Relaxed structures from a DFT study of the etch step (*O)Si(OH)3 + H2O(g) + H2O(g) → *OH + H2O(g) + Si(OH)4(g) (H2O breaking the last Si-O back bond, with a second H2O as the proton's relay; once the site has reacted with 2 H2O) on α-quartz SiO2(10-10) with 7.6 vicinal silanols per nm²

They can include metastable forms, forms that only their symmetry keeps from distorting, and reference structures, such as a clean host or a free molecule. Many lattices were held, and may come from another functional. Learned potentials proposed many of the starting structures, and made any amorphous part.

A slab (24 H, 72 O and 30 Si atoms), relaxed in r2SCAN+rVV10 with the first 50 atoms held:
126
Lattice="11.1211 0 0 0.9374 11.7659 0 0 0 27.5" pbc="T T F"
O 2.27 1.44 6
O 9.13 3.794 6
O 4.869 6.147 6
O 11.729 8.5 6
O 7.468 10.853 6
H 9.507 0.821 6.15
H 1.326 1.627 6.058
H 5.245 3.174 6.15
H 8.186 3.98 6.058
H 0.985 5.527 6.15
H 3.925 6.333 6.058
H 7.845 7.88 6.15
H 10.785 8.686 6.058
H 3.584 10.234 6.15
H 6.524 11.04 6.058
O 10.154 1.363 6.607
O 5.893 3.716 6.607
O 1.633 6.069 6.607
O 8.493 8.422 6.607
O 4.232 10.776 6.607
Si 2.844 0.477 7.166
Si 9.704 2.83 7.166
Si 5.443 5.183 7.166
Si 1.182 7.536 7.166
Si 8.042 9.889 7.166
O 4.239 1.069 7.729
O 11.099 3.422 7.729
O 6.838 5.776 7.729
O 2.577 8.129 7.729
O 9.437 10.482 7.729
O 1.736 0.404 8.335
O 8.596 2.757 8.335
O 4.335 5.111 8.335
O 11.195 7.464 8.335
O 6.935 9.817 8.335
O 6.589 1.14 8.897
O 2.328 3.493 8.897
O 9.188 5.846 8.897
O 4.928 8.199 8.897
O 11.788 10.553 8.897
Si 5.005 1.33 9.123
Si 0.744 3.684 9.123
Si 7.604 6.037 9.123
Si 3.343 8.39 9.123
Si 10.203 10.743 9.123
Si 8.002 1.723 9.425
Si 3.741 4.076 9.425
Si 10.601 6.429 9.425
Si 6.34 8.782 9.425
Si 2.079 11.135 9.425
O 9.01 0.485 9.649
O 3.086 9.898 9.643
O 4.743 2.834 9.656
O 0.483 5.188 9.656
O 7.347 7.544 9.651
O 4.459 0.259 10.187
O 0.218 2.629 10.223
O 7.055 4.991 10.215
O 2.768 7.335 10.213
O 9.656 9.706 10.248
O 0.933 0.134 10.826
O 7.813 2.517 10.817
O 3.575 4.872 10.817
O 10.369 7.212 10.816
O 6.115 9.563 10.82
Si 0.695 1.63 11.392
Si 7.499 3.993 11.397
Si 3.151 6.316 11.402
Si 9.974 8.655 11.434
Si 5.895 11.066 11.389
O 2.094 2.14 12.029
O 7.307 11.623 11.96
O 8.827 4.56 12.128
O 4.39 6.951 12.233
O 11.222 9.162 12.313
O 6.256 3.929 12.422
O 1.889 6.082 12.381
O 8.676 8.497 12.392
H 3.935 10.72 12.425
O 10.641 1.593 12.489
O 4.816 11.115 12.581
O 2.672 9.503 12.674
H 3.363 9.055 13.198
O 9.645 11.698 13.184
Si 7.129 0.205 13.34
O 4.404 2.313 13.346
O 6.714 7.029 13.436
Si 1.207 9.617 13.371
Si 2.805 2.419 13.455
O 11.087 4.671 13.479
Si 10.114 0.59 13.648
Si 5.856 2.946 13.644
Si 9.498 4.888 13.564
Si 5.129 7.129 13.65
O 6.934 1.755 13.729
Si 1.475 5.2 13.682
Si 8.196 7.654 13.693
O 0.986 11.148 13.832
O 2.433 3.923 13.909
O 9.204 6.426 13.961
O 4.679 8.594 14.238
O 2.368 1.323 14.586
O 7.538 11.044 14.566
O 8.954 3.883 14.728
O 4.655 6.006 14.736
O 1.131 8.672 14.704
H 1.466 1.348 14.933
H 1.411 7.025 14.938
H 8.064 9.552 14.868
H 6.61 11.153 14.889
H 9.692 2.274 15.047
O 6.026 3.737 15.048
H 8.017 3.921 14.996
H 3.718 6.028 15.017
O 1.74 6.098 15.006
O 8.171 8.577 15.021
H 4.41 11.546 15.042
O 10.104 1.385 15.051
H 5.53 4.583 15.107
H 1.755 8.939 15.41
O 5.04 10.95 15.49
Si 4.764 9.358 15.688
H 6.79 8.584 16.242
O 3.28 9.121 16.356
O 5.902 8.731 16.626
H 3.173 9.394 17.272

A slab (28 H, 74 O and 30 Si atoms), relaxed in r2SCAN+rVV10 with the first 50 atoms held:
132
Lattice="11.1211 0 0 0.9374 11.7659 0 0 0 27.5" pbc="T T F"
O 2.27 1.44 6
O 9.13 3.794 6
O 4.869 6.147 6
O 11.729 8.5 6
O 7.468 10.853 6
H 9.507 0.821 6.15
H 1.326 1.627 6.058
H 5.245 3.174 6.15
H 8.186 3.98 6.058
H 0.985 5.527 6.15
H 3.925 6.333 6.058
H 7.845 7.88 6.15
H 10.785 8.686 6.058
H 3.584 10.234 6.15
H 6.524 11.04 6.058
O 10.154 1.363 6.607
O 5.893 3.716 6.607
O 1.633 6.069 6.607
O 8.493 8.422 6.607
O 4.232 10.776 6.607
Si 2.844 0.477 7.166
Si 9.704 2.83 7.166
Si 5.443 5.183 7.166
Si 1.182 7.536 7.166
Si 8.042 9.889 7.166
O 4.239 1.069 7.729
O 11.099 3.422 7.729
O 6.838 5.776 7.729
O 2.577 8.129 7.729
O 9.437 10.482 7.729
O 1.736 0.404 8.335
O 8.596 2.757 8.335
O 4.335 5.111 8.335
O 11.195 7.464 8.335
O 6.935 9.817 8.335
O 6.589 1.14 8.897
O 2.328 3.493 8.897
O 9.188 5.846 8.897
O 4.928 8.199 8.897
O 11.788 10.553 8.897
Si 5.005 1.33 9.123
Si 0.744 3.684 9.123
Si 7.604 6.037 9.123
Si 3.343 8.39 9.123
Si 10.203 10.743 9.123
Si 8.002 1.723 9.425
Si 3.741 4.076 9.425
Si 10.601 6.429 9.425
Si 6.34 8.782 9.425
Si 2.079 11.135 9.425
O 9.012 0.484 9.654
O 4.74 2.834 9.66
O 0.482 5.188 9.652
O 7.346 7.542 9.653
O 3.082 9.895 9.658
O 4.458 0.271 10.209
O 0.234 2.634 10.24
O 7.019 4.986 10.208
O 2.796 7.35 10.228
O 9.594 9.682 10.179
O 1.008 0.162 10.825
O 7.781 2.498 10.815
O 3.577 4.891 10.818
O 10.397 7.213 10.814
O 6.094 9.547 10.818
Si 0.707 1.64 11.421
Si 7.441 3.969 11.384
Si 3.213 6.353 11.42
Si 9.997 8.678 11.373
Si 5.819 11.029 11.4
O 2.042 2.23 12.14
O 8.778 4.543 12.081
O 11.283 9.314 12.104
O 7.185 11.561 12.074
O 4.483 6.964 12.237
O 6.225 3.847 12.44
O 1.93 6.188 12.394
O 8.731 8.497 12.358
H 3.852 10.43 12.357
O 10.607 1.514 12.461
O 4.635 10.988 12.51
O 2.529 9.149 13.116
O 9.6 11.65 13.213
O 11.117 4.561 13.266
Si 7.078 0.101 13.426
O 4.339 2.371 13.535
Si 9.536 4.837 13.47
O 6.822 7.102 13.536
Si 1.002 9.536 13.461
Si 10.08 0.545 13.649
Si 2.736 2.555 13.572
Si 1.393 5.288 13.621
Si 5.862 2.894 13.707
Si 5.214 7.086 13.681
Si 8.341 7.649 13.687
O 6.875 1.657 13.786
H 3.185 8.89 13.792
O 2.511 4.145 13.928
O 9.332 6.386 13.863
O 0.93 11.092 13.891
H 3.976 5.272 14.302
H 4.658 10.981 14.387
O 4.749 8.421 14.462
O 4.769 5.775 14.556
O 7.535 10.919 14.645
O 9.021 3.86 14.668
O 11.524 8.6 14.664
O 2.145 1.625 14.752
H 1.196 1.624 14.942
H 8.077 3.876 14.934
H 0.931 7.094 14.905
H 10.583 8.696 14.922
H 6.534 10.915 14.872
O 10.092 1.39 15.026
H 9.688 2.284 14.99
O 1.304 6.173 14.971
O 8.657 8.558 14.989
H 8.239 9.456 14.984
O 6.199 3.69 15.089
H 5.77 4.574 15.119
O 5.075 10.795 15.245
Si 4.792 9.246 15.934
H 2.927 10.356 16.342
H 2.174 5.993 16.43
O 3.243 9.454 16.453
O 4.769 7.517 16.807
H 3.946 6.935 16.932
O 6.119 9.373 16.921
H 6.561 10.224 16.882
H 3.079 5.018 17.219
O 2.787 5.935 17.198
H 5.211 7.632 17.656

A slab (28 H, 74 O and 30 Si atoms), relaxed in r2SCAN+rVV10 with the first 50 atoms held:
132
Lattice="11.1211 0 0 0.9374 11.7659 0 0 0 27.5" pbc="T T F"
O 2.27 1.44 6
O 9.13 3.794 6
O 4.869 6.147 6
O 11.729 8.5 6
O 7.468 10.853 6
H 9.507 0.821 6.15
H 1.326 1.627 6.058
H 5.245 3.174 6.15
H 8.186 3.98 6.058
H 0.985 5.527 6.15
H 3.925 6.333 6.058
H 7.845 7.88 6.15
H 10.785 8.686 6.058
H 3.584 10.234 6.15
H 6.524 11.04 6.058
O 10.154 1.363 6.607
O 5.893 3.716 6.607
O 1.633 6.069 6.607
O 8.493 8.422 6.607
O 4.232 10.776 6.607
Si 2.844 0.477 7.166
Si 9.704 2.83 7.166
Si 5.443 5.183 7.166
Si 1.182 7.536 7.166
Si 8.042 9.889 7.166
O 4.239 1.069 7.729
O 11.099 3.422 7.729
O 6.838 5.776 7.729
O 2.577 8.129 7.729
O 9.437 10.482 7.729
O 1.736 0.404 8.335
O 8.596 2.757 8.335
O 4.335 5.111 8.335
O 11.195 7.464 8.335
O 6.935 9.817 8.335
O 6.589 1.14 8.897
O 2.328 3.493 8.897
O 9.188 5.846 8.897
O 4.928 8.199 8.897
O 11.788 10.553 8.897
Si 5.005 1.33 9.123
Si 0.744 3.684 9.123
Si 7.604 6.037 9.123
Si 3.343 8.39 9.123
Si 10.203 10.743 9.123
Si 8.002 1.723 9.425
Si 3.741 4.076 9.425
Si 10.601 6.429 9.425
Si 6.34 8.782 9.425
Si 2.079 11.135 9.425
O 9.012 0.485 9.655
O 4.747 2.838 9.655
O 0.481 5.188 9.654
O 7.342 7.54 9.656
O 3.082 9.894 9.651
O 4.468 0.28 10.227
O 0.237 2.645 10.245
O 7.051 4.989 10.228
O 2.79 7.333 10.207
O 9.579 9.676 10.164
O 1.016 0.179 10.82
O 7.796 2.498 10.82
O 3.518 4.852 10.82
O 10.398 7.215 10.816
O 6.09 9.549 10.821
Si 0.709 1.649 11.422
Si 7.483 3.97 11.399
Si 3.223 6.339 11.388
Si 10.059 8.705 11.359
Si 5.807 11.026 11.423
O 11.387 9.373 11.968
O 8.829 4.522 12.109
O 4.594 6.827 12.102
O 7.189 11.549 12.094
O 2.027 2.248 12.178
O 10.588 1.539 12.441
O 1.979 6.249 12.422
O 8.853 8.56 12.423
O 6.26 3.846 12.456
H 3.852 10.373 12.513
O 4.642 10.998 12.543
O 2.724 9.286 13.006
O 9.612 11.652 13.22
Si 1.207 9.567 13.278
Si 7.09 0.093 13.434
O 11.179 4.631 13.354
O 4.344 2.378 13.546
Si 9.579 4.851 13.498
Si 5.259 7.184 13.53
O 6.867 7.158 13.467
Si 10.103 0.541 13.619
Si 2.745 2.6 13.588
Si 5.873 2.889 13.71
Si 1.468 5.357 13.663
Si 8.385 7.684 13.703
O 6.872 1.645 13.816
H 3.789 8.838 13.766
O 0.982 11.107 13.812
O 2.59 4.206 13.926
O 9.337 6.391 13.889
H 4.123 5.312 14.239
O 4.69 8.498 14.214
H 4.785 11.054 14.272
O 11.669 8.604 14.469
O 4.812 5.922 14.572
O 9.077 3.856 14.691
O 7.584 10.912 14.676
O 2.116 1.733 14.808
H 1.011 7.199 14.818
H 10.764 8.789 14.776
H 8.133 3.861 14.945
O 10.16 1.368 15.013
H 1.157 1.766 14.961
H 9.745 2.257 15
O 1.437 6.294 14.999
O 8.633 8.54 15.05
H 8.248 9.451 15.031
H 6.644 10.994 14.988
O 6.196 3.705 15.087
H 5.836 4.612 15.103
O 5.043 11.206 15.213
H 2.103 11.054 15.293
H 4.116 6.611 15.821
H 2.58 6.852 16.032
O 2.523 10.561 16.014
Si 4.057 10.77 16.431
O 3.464 6.983 16.504
H 3.733 7.961 16.687
O 4.412 9.281 17.093
H 3.514 0.936 17.453
O 3.427 0.005 17.674
H 4.926 9.307 17.905

A slab (28 H, 74 O and 30 Si atoms), relaxed in r2SCAN+rVV10 with the first 50 atoms held:
132
Lattice="11.1211 0 0 0.9374 11.7659 0 0 0 27.5" pbc="T T F"
O 2.27 1.44 6
O 9.13 3.794 6
O 4.869 6.147 6
O 11.729 8.5 6
O 7.468 10.853 6
H 9.507 0.821 6.15
H 1.326 1.627 6.058
H 5.245 3.174 6.15
H 8.186 3.98 6.058
H 0.985 5.527 6.15
H 3.925 6.333 6.058
H 7.845 7.88 6.15
H 10.785 8.686 6.058
H 3.584 10.234 6.15
H 6.524 11.04 6.058
O 10.154 1.363 6.607
O 5.893 3.716 6.607
O 1.633 6.069 6.607
O 8.493 8.422 6.607
O 4.232 10.776 6.607
Si 2.844 0.477 7.166
Si 9.704 2.83 7.166
Si 5.443 5.183 7.166
Si 1.182 7.536 7.166
Si 8.042 9.889 7.166
O 4.239 1.069 7.729
O 11.099 3.422 7.729
O 6.838 5.776 7.729
O 2.577 8.129 7.729
O 9.437 10.482 7.729
O 1.736 0.404 8.335
O 8.596 2.757 8.335
O 4.335 5.111 8.335
O 11.195 7.464 8.335
O 6.935 9.817 8.335
O 6.589 1.14 8.897
O 2.328 3.493 8.897
O 9.188 5.846 8.897
O 4.928 8.199 8.897
O 11.788 10.553 8.897
Si 5.005 1.33 9.123
Si 0.744 3.684 9.123
Si 7.604 6.037 9.123
Si 3.343 8.39 9.123
Si 10.203 10.743 9.123
Si 8.002 1.723 9.425
Si 3.741 4.076 9.425
Si 10.601 6.429 9.425
Si 6.34 8.782 9.425
Si 2.079 11.135 9.425
O 9.012 0.485 9.654
O 4.747 2.838 9.655
O 0.481 5.188 9.654
O 7.342 7.54 9.656
O 3.082 9.895 9.651
O 4.469 0.28 10.227
O 0.237 2.644 10.245
O 7.049 4.989 10.227
O 2.787 7.333 10.205
O 9.583 9.678 10.168
O 1.015 0.178 10.82
O 7.798 2.499 10.82
O 3.516 4.852 10.82
O 10.398 7.214 10.817
O 6.09 9.55 10.821
Si 0.71 1.649 11.421
Si 7.484 3.971 11.398
Si 3.222 6.34 11.386
Si 10.063 8.704 11.362
Si 5.81 11.027 11.423
O 11.394 9.368 11.972
O 8.83 4.526 12.106
O 4.594 6.831 12.094
O 7.194 11.548 12.09
O 2.03 2.246 12.173
O 10.591 1.539 12.443
O 1.981 6.25 12.423
O 8.858 8.561 12.427
O 6.262 3.848 12.455
H 3.858 10.374 12.518
O 4.647 11 12.546
O 2.732 9.289 13.018
O 9.616 11.651 13.222
O 11.181 4.626 13.346
Si 1.213 9.567 13.282
Si 7.093 0.093 13.432
O 4.347 2.376 13.542
Si 9.583 4.85 13.495
O 6.875 7.135 13.451
Si 5.267 7.176 13.52
Si 10.106 0.541 13.621
Si 2.748 2.597 13.584
Si 5.875 2.889 13.708
Si 1.468 5.353 13.661
Si 8.386 7.677 13.7
O 6.875 1.646 13.813
H 3.815 8.837 13.772
O 0.986 11.108 13.814
O 2.592 4.204 13.921
O 9.345 6.39 13.89
H 4.121 5.306 14.228
O 4.715 8.495 14.21
H 4.781 11.052 14.285
O 11.676 8.604 14.475
O 4.809 5.917 14.561
O 9.08 3.853 14.686
O 7.584 10.913 14.674
O 2.12 1.73 14.804
H 1.01 7.193 14.818
H 10.773 8.793 14.783
H 8.137 3.86 14.943
O 10.163 1.367 15.016
H 1.162 1.767 14.962
H 9.749 2.256 15.002
O 1.431 6.286 14.998
H 8.232 9.445 15.025
H 6.644 10.994 14.987
O 6.197 3.703 15.086
H 5.838 4.61 15.102
O 8.61 8.531 15.052
O 5.041 11.2 15.226
H 2.107 11.064 15.308
H 4.115 6.6 15.809
H 2.58 6.838 16.036
O 2.519 10.576 16.037
Si 4.058 10.763 16.446
O 3.468 6.968 16.499
H 3.734 7.947 16.686
O 4.401 9.266 17.096
H 3.559 0.913 17.481
O 4.384 11.75 17.696
H 4.952 9.277 17.884

A slab (28 H, 74 O and 30 Si atoms), relaxed in r2SCAN+rVV10 with the first 50 atoms held:
132
Lattice="11.1211 0 0 0.9374 11.7659 0 0 0 27.5" pbc="T T F"
O 2.27 1.44 6
O 9.13 3.794 6
O 4.869 6.147 6
O 11.729 8.5 6
O 7.468 10.853 6
H 9.507 0.821 6.15
H 1.326 1.627 6.058
H 5.245 3.174 6.15
H 8.186 3.98 6.058
H 0.985 5.527 6.15
H 3.925 6.333 6.058
H 7.845 7.88 6.15
H 10.785 8.686 6.058
H 3.584 10.234 6.15
H 6.524 11.04 6.058
O 10.154 1.363 6.607
O 5.893 3.716 6.607
O 1.633 6.069 6.607
O 8.493 8.422 6.607
O 4.232 10.776 6.607
Si 2.844 0.477 7.166
Si 9.704 2.83 7.166
Si 5.443 5.183 7.166
Si 1.182 7.536 7.166
Si 8.042 9.889 7.166
O 4.239 1.069 7.729
O 11.099 3.422 7.729
O 6.838 5.776 7.729
O 2.577 8.129 7.729
O 9.437 10.482 7.729
O 1.736 0.404 8.335
O 8.596 2.757 8.335
O 4.335 5.111 8.335
O 11.195 7.464 8.335
O 6.935 9.817 8.335
O 6.589 1.14 8.897
O 2.328 3.493 8.897
O 9.188 5.846 8.897
O 4.928 8.199 8.897
O 11.788 10.553 8.897
Si 5.005 1.33 9.123
Si 0.744 3.684 9.123
Si 7.604 6.037 9.123
Si 3.343 8.39 9.123
Si 10.203 10.743 9.123
Si 8.002 1.723 9.425
Si 3.741 4.076 9.425
Si 10.601 6.429 9.425
Si 6.34 8.782 9.425
Si 2.079 11.135 9.425
O 9.012 0.484 9.654
O 4.742 2.835 9.655
O 0.48 5.186 9.657
O 7.345 7.543 9.653
O 3.084 9.897 9.652
O 4.47 0.277 10.223
O 0.21 2.623 10.216
O 7.048 4.989 10.222
O 2.817 7.348 10.234
O 9.584 9.685 10.177
O 0.976 0.144 10.827
O 7.793 2.499 10.818
O 3.563 4.877 10.817
O 10.391 7.222 10.812
O 6.096 9.557 10.819
Si 0.705 1.637 11.388
Si 7.473 3.972 11.399
Si 3.207 6.337 11.427
Si 9.975 8.681 11.375
Si 5.845 11.039 11.414
O 2.08 2.203 12.035
O 8.819 4.521 12.11
O 11.24 9.338 12.124
O 7.215 11.564 12.089
O 4.494 6.89 12.254
O 6.241 3.865 12.439
O 1.903 6.205 12.373
O 8.711 8.506 12.36
H 3.87 10.493 12.403
O 10.643 1.553 12.474
O 4.684 11.014 12.553
O 2.561 9.271 12.988
O 9.621 11.709 13.208
Si 7.1 0.145 13.435
O 4.342 2.304 13.443
O 11.13 4.655 13.405
Si 1.044 9.565 13.416
Si 2.753 2.557 13.463
Si 9.535 4.864 13.516
O 6.77 7.198 13.556
H 3.284 8.981 13.614
Si 10.1 0.586 13.651
Si 5.828 2.909 13.689
Si 1.472 5.312 13.653
Si 5.169 7.152 13.703
Si 8.307 7.691 13.706
O 6.872 1.694 13.802
O 2.531 4.109 13.825
O 9.256 6.402 13.891
O 0.938 11.118 13.902
O 4.583 8.53 14.344
H 4.79 11.268 14.332
O 2.08 1.648 14.647
O 9.002 3.873 14.701
O 11.682 8.613 14.663
O 7.61 10.957 14.675
H 1.139 1.803 14.844
O 4.778 5.97 14.771
H 10.747 8.67 14.939
O 10.143 1.429 15.031
H 9.706 2.31 15.02
H 8.061 3.906 14.962
O 1.627 6.171 15.012
H 1.224 7.066 15.005
O 8.659 8.589 15.004
H 8.272 9.501 15.002
H 6.686 11.091 15.023
O 6.059 3.72 15.071
H 5.597 4.589 15.113
H 3.898 6.04 15.175
O 5.134 11.436 15.234
H 4.289 8.43 15.308
H 2.151 11.21 15.481
O 2.699 10.828 16.182
Si 4.145 11.492 16.534
H 2.814 8.727 16.623
H 2.961 1.909 16.666
O 3.612 8.183 16.716
O 3.201 1.181 17.247
H 4.153 8.726 17.319
O 4.782 10.487 17.666
H 5.068 10.908 18.48

A slab (28 H, 74 O and 30 Si atoms), relaxed in r2SCAN+rVV10 with the first 50 atoms held:
132
Lattice="11.1211 0 0 0.9374 11.7659 0 0 0 27.5" pbc="T T F"
O 2.27 1.44 6
O 9.13 3.794 6
O 4.869 6.147 6
O 11.729 8.5 6
O 7.468 10.853 6
H 9.507 0.821 6.15
H 1.326 1.627 6.058
H 5.245 3.174 6.15
H 8.186 3.98 6.058
H 0.985 5.527 6.15
H 3.925 6.333 6.058
H 7.845 7.88 6.15
H 10.785 8.686 6.058
H 3.584 10.234 6.15
H 6.524 11.04 6.058
O 10.154 1.363 6.607
O 5.893 3.716 6.607
O 1.633 6.069 6.607
O 8.493 8.422 6.607
O 4.232 10.776 6.607
Si 2.844 0.477 7.166
Si 9.704 2.83 7.166
Si 5.443 5.183 7.166
Si 1.182 7.536 7.166
Si 8.042 9.889 7.166
O 4.239 1.069 7.729
O 11.099 3.422 7.729
O 6.838 5.776 7.729
O 2.577 8.129 7.729
O 9.437 10.482 7.729
O 1.736 0.404 8.335
O 8.596 2.757 8.335
O 4.335 5.111 8.335
O 11.195 7.464 8.335
O 6.935 9.817 8.335
O 6.589 1.14 8.897
O 2.328 3.493 8.897
O 9.188 5.846 8.897
O 4.928 8.199 8.897
O 11.788 10.553 8.897
Si 5.005 1.33 9.123
Si 0.744 3.684 9.123
Si 7.604 6.037 9.123
Si 3.343 8.39 9.123
Si 10.203 10.743 9.123
Si 8.002 1.723 9.425
Si 3.741 4.076 9.425
Si 10.601 6.429 9.425
Si 6.34 8.782 9.425
Si 2.079 11.135 9.425
O 9.01 0.485 9.65
O 3.083 9.896 9.642
O 4.74 2.833 9.66
O 0.484 5.189 9.654
O 7.35 7.544 9.653
O 4.473 0.256 10.191
O 0.229 2.634 10.23
O 7.005 4.984 10.186
O 2.783 7.339 10.229
O 9.665 9.701 10.241
O 0.966 0.15 10.825
O 7.796 2.516 10.812
O 3.548 4.863 10.821
O 10.379 7.208 10.82
O 6.105 9.553 10.823
Si 0.683 1.634 11.408
Si 7.429 3.985 11.373
Si 3.175 6.318 11.415
Si 10.053 8.674 11.425
Si 5.928 11.063 11.386
O 7.371 11.581 11.917
O 2.038 2.165 12.128
O 8.728 4.597 12.102
O 4.443 6.915 12.221
O 11.367 9.187 12.199
O 10.573 1.56 12.441
O 6.184 3.875 12.393
O 1.937 6.132 12.441
O 8.822 8.567 12.464
H 4.008 10.747 12.496
O 4.89 11.157 12.609
O 2.784 9.539 12.707
O 11.06 4.592 13.239
H 3.458 9.039 13.206
Si 7.125 0.147 13.338
O 6.821 7.053 13.252
Si 1.286 9.629 13.331
O 9.649 11.656 13.268
O 4.344 2.366 13.478
Si 9.493 4.863 13.493
Si 10.131 0.57 13.644
Si 2.743 2.462 13.555
Si 1.375 5.205 13.643
Si 5.254 7.123 13.594
O 6.885 1.693 13.708
Si 5.847 2.918 13.656
Si 8.272 7.645 13.676
O 1.037 11.155 13.789
O 9.269 6.402 13.942
O 2.363 3.977 14.006
O 4.804 8.573 14.199
O 7.488 10.973 14.533
O 1.151 8.671 14.648
O 2.303 1.384 14.699
O 9.007 3.847 14.672
O 4.937 5.978 14.697
H 6.553 11.088 14.831
H 8.067 3.85 14.943
H 1.09 7.059 14.867
H 8.029 9.478 14.9
H 1.375 1.351 14.976
O 10.201 1.39 15.035
H 9.783 2.277 15.025
O 6.159 3.72 15.034
H 5.771 4.628 15.026
O 1.267 6.09 15
O 8.147 8.503 15.045
H 4.354 11.511 15.118
H 4.252 5.991 15.413
H 1.813 8.875 15.355
O 5.004 10.893 15.498
Si 4.728 9.3 15.678
H 2.389 5.751 16.182
H 6.733 8.502 16.278
O 3.25 9.026 16.294
O 3.229 5.6 16.69
O 5.846 8.662 16.658
H 3.285 4.646 16.819
H 3.277 8.573 17.197
H 3.535 6.81 18.058
H 4.639 7.813 18.418
O 3.681 7.683 18.469

A slab (28 H, 74 O and 30 Si atoms), relaxed in r2SCAN+rVV10 with the first 50 atoms held:
132
Lattice="11.1211 0 0 0.9374 11.7659 0 0 0 27.5" pbc="T T F"
O 2.27 1.44 6
O 9.13 3.794 6
O 4.869 6.147 6
O 11.729 8.5 6
O 7.468 10.853 6
H 9.507 0.821 6.15
H 1.326 1.627 6.058
H 5.245 3.174 6.15
H 8.186 3.98 6.058
H 0.985 5.527 6.15
H 3.925 6.333 6.058
H 7.845 7.88 6.15
H 10.785 8.686 6.058
H 3.584 10.234 6.15
H 6.524 11.04 6.058
O 10.154 1.363 6.607
O 5.893 3.716 6.607
O 1.633 6.069 6.607
O 8.493 8.422 6.607
O 4.232 10.776 6.607
Si 2.844 0.477 7.166
Si 9.704 2.83 7.166
Si 5.443 5.183 7.166
Si 1.182 7.536 7.166
Si 8.042 9.889 7.166
O 4.239 1.069 7.729
O 11.099 3.422 7.729
O 6.838 5.776 7.729
O 2.577 8.129 7.729
O 9.437 10.482 7.729
O 1.736 0.404 8.335
O 8.596 2.757 8.335
O 4.335 5.111 8.335
O 11.195 7.464 8.335
O 6.935 9.817 8.335
O 6.589 1.14 8.897
O 2.328 3.493 8.897
O 9.188 5.846 8.897
O 4.928 8.199 8.897
O 11.788 10.553 8.897
Si 5.005 1.33 9.123
Si 0.744 3.684 9.123
Si 7.604 6.037 9.123
Si 3.343 8.39 9.123
Si 10.203 10.743 9.123
Si 8.002 1.723 9.425
Si 3.741 4.076 9.425
Si 10.601 6.429 9.425
Si 6.34 8.782 9.425
Si 2.079 11.135 9.425
O 3.083 9.896 9.643
O 9.009 0.484 9.65
O 4.742 2.834 9.658
O 0.484 5.19 9.655
O 7.349 7.544 9.654
O 4.469 0.257 10.19
O 0.223 2.632 10.224
O 7.015 4.984 10.189
O 2.789 7.34 10.236
O 9.656 9.7 10.237
O 0.953 0.147 10.824
O 7.808 2.517 10.814
O 3.548 4.862 10.82
O 10.377 7.209 10.819
O 6.111 9.556 10.823
Si 0.675 1.635 11.404
Si 7.448 3.988 11.374
Si 3.185 6.316 11.422
Si 10.039 8.673 11.42
Si 5.919 11.065 11.388
O 7.354 11.597 11.928
O 2.034 2.156 12.115
O 8.748 4.604 12.104
O 4.478 6.902 12.205
O 11.345 9.193 12.202
O 10.564 1.573 12.437
O 6.199 3.877 12.387
O 8.796 8.56 12.448
O 1.969 6.131 12.469
H 3.995 10.732 12.487
O 4.874 11.146 12.604
O 2.766 9.517 12.711
H 3.441 9.039 13.231
Si 7.124 0.16 13.341
O 11.086 4.606 13.257
O 6.823 7.032 13.329
Si 1.269 9.637 13.328
O 9.645 11.656 13.257
O 4.351 2.334 13.415
Si 2.751 2.444 13.539
Si 9.52 4.877 13.492
Si 10.124 0.58 13.637
Si 5.837 2.909 13.633
Si 5.24 7.128 13.597
O 6.898 1.707 13.724
Si 1.413 5.201 13.68
Si 8.282 7.649 13.682
O 1.036 11.17 13.773
O 9.292 6.418 13.942
O 2.376 3.948 14.006
O 4.829 8.595 14.189
O 7.491 10.987 14.54
O 2.332 1.343 14.672
O 9.01 3.87 14.674
O 4.746 6.003 14.671
O 1.108 8.7 14.658
H 6.557 11.1 14.841
H 8.065 3.88 14.918
H 1.083 7.043 14.866
H 8.071 9.511 14.878
H 1.42 1.339 14.996
O 10.175 1.39 15.033
H 9.769 2.282 15.024
O 6.081 3.739 15.011
H 5.61 4.601 14.954
O 1.293 6.091 15.027
O 8.182 8.536 15.04
H 4.352 11.528 15.141
H 1.75 8.944 15.362
O 4.996 10.901 15.521
H 4.859 6.157 15.64
Si 4.727 9.309 15.677
H 6.798 8.586 16.15
O 3.278 9.037 16.323
H 2.134 6.326 16.601
O 5.918 8.66 16.59
H 3.048 8.154 16.776
O 5.273 6.145 17.308
O 2.562 6.797 17.345
H 5.656 7.049 17.322
H 5.958 5.528 17.585
H 3.357 6.291 17.571
